Computed values

At the r2SCAN level, a thin (10-10)-oriented layer of Ti2Rh3Cu (thickness ≈ 7 Å, indexed as {211} in the underlying cubic cell, Mn substituted for the outermost Cu) shows a magnetic moment of 0.3 μB per atom.
According to HISS, a (001)-oriented surface of CoNi2 [Immm, #71] (d_slab = 11.0 Å) (remark: doubtful: the cells may be in different spin or electronic states, so their differences needn't come from the stated change) has a magnetic moment of 1.2 μB per atom.